First-principles data

Crystal & System & Method & Remark & Isotropic component of the ¹⁷O hyperfine tensor [MHz] & Principal ¹⁷O hyperfine coupling constant of smallest magnitude [MHz] & Intermediate-magnitude principal component of the oxygen-17 hyperfine interaction [MHz] & ¹⁷O hyperfine principal value (largest in magnitude) [MHz] \\
\hline
amorphous InGaO_x (In/Ga = 1/5) & O atom (neighbours Ga at 1.81 Å (which has 3 O), In at 2.09 Å (6 O), In at 2.20 Å (6 O); 3.06 Å from the defect) at an O vacancy (charge +1; the missing O was bonded to 1 In and 2 Ga; nearest metals Ga at 1.6 Å, Ga at 1.7 Å, In at 2.6 Å, Ga at 3.3 Å and In at 3.7 Å) & LAK on r2SCAN geometries & not checked against measurements; a learned potential made the glass; this form is never the stable one in HSE06 & -27.1 & -17.8 & -18.5 & -45.2 \\